Calculated properties

Q: What does r2SCAN give for tetragonal Mn2CoAl3 in P4/mmm?
A: The L* is 75, the a* is 2, the b* is 3 and the C* value in CIELAB color space is 4.

Q: What does r2SCAN give for tetragonal CoRh3Ga2 in P4/mmm?
A: The L* is 78, the a* is -1, the b* is -2 and the C* value in CIELAB color space is 3.

Task: estimate the r2SCAN result for orthorhombic Pd5PtAu2 in Pbam.
Answer: L* 85, a* 2, b* 3 and C* value in CIELAB color space 3

Q: What does r2SCAN give for Cu3Co3Te8 in R-3m?
A: The L* is 75, the a* is -3, the b* is 6 and the C* value in CIELAB color space is 7.

Q: What does r2SCAN give for trigonal BaGaSn in P3m1?
A: The L* is 70, the a* is 11, the b* is -1 and the C* value in CIELAB color space is 11.

Q: What does r2SCAN give for tetragonal DyAgSb2 in P4/nmm?
A: The L* is 73, the a* is 2, the b* is 0.00 and the C* value in CIELAB color space is 2.

Task: estimate the r2SCAN result for rhombohedral MgAg8Ga6 in R-3.
Answer: L* 90, a* 1, b* 1 and C* value in CIELAB color space 2

Q: What does r2SCAN give for orthorhombic Eu2Si in Pnma?
A: The L* is 73, the a* is 0.00, the b* is 1 and the C* value in CIELAB color space is 1.

Task: estimate the r2SCAN result for rhombohedral Sc2SbS in R3m.
Answer: L* 73, a* -1, b* 6 and C* value in CIELAB color space 6

Task: estimate the r2SCAN result for orthorhombic SrSi6 in Cmcm.
Answer: L* 73, a* 1, b* -8 and C* value in CIELAB color space 8

Task: estimate the r2SCAN result for orthorhombic Mg14HfAl in Amm2.
Answer: L* 91, a* 1, b* 0.00 and C* value in CIELAB color space 1

Task: estimate the r2SCAN result for Ba3Pt4In4 in Immm.
Answer: L* 73, a* 4, b* 1 and C* value in CIELAB color space 4

Q: What does r2SCAN give for Sr2AgIn4Al3 in P-4m2?
A: The L* is 82, the a* is -1, the b* is -3 and the C* value in CIELAB color space is 3.

Task: estimate the r2SCAN result for cubic Sc2AuGa in Fm-3m.
Answer: L* 71, a* -2, b* -2 and C* value in CIELAB color space 3

Task: estimate the r2SCAN result for orthorhombic Rh8SbTe2 in Immm.
Answer: L* 84, a* 0.00, b* 3 and C* value in CIELAB color space 4

Task: estimate the r2SCAN result for rhombohedral SrAuAl4Ge2 in R-3m.
Answer: L* 72, a* -4, b* -4 and C* value in CIELAB color space 6

Q: What does r2SCAN give for hexagonal Ca2Pt7Al12 in P-6?
A: The L* is 79, the a* is 1, the b* is 7 and the C* value in CIELAB color space is 7.

Task: estimate the r2SCAN+rVV10 result for rhombohedral CsYbS2 in R-3m.
Answer: L* 44, a* 4, b* -10 and C* value in CIELAB color space 10

Q: What does r2SCAN+rVV10 give for Tl4SnSe3 in I4/mcm?
A: The L* is 76, the a* is 0.00, the b* is -4 and the C* value in CIELAB color space is 4.

Task: estimate the r2SCAN+rVV10 result for cubic MgIn5Se8 in F-43m.
Answer: L* 55, a* -2, b* -7 and C* value in CIELAB color space 7

Task: estimate the r2SCAN result for cubic NiRhCuGe in F-43m.
Answer: L* 74, a* 4, b* 0.00 and C* value in CIELAB color space 4

Task: estimate the r2SCAN result for TiRhIrAl in F-43m.
Answer: L* 75, a* 0.00, b* 6 and C* value in CIELAB color space 6

Q: What does r2SCAN+rVV10 give for trigonal Ba3Pt2Zn2As4 in P-3m1?
A: The L* is 65, the a* is 3, the b* is 5 and the C* value in CIELAB color space is 6.

Q: What does r2SCAN+rVV10 give for orthorhombic CaY4Sb5 in Immm?
A: The L* is 62, the a* is 3, the b* is -2 and the C* value in CIELAB color space is 4.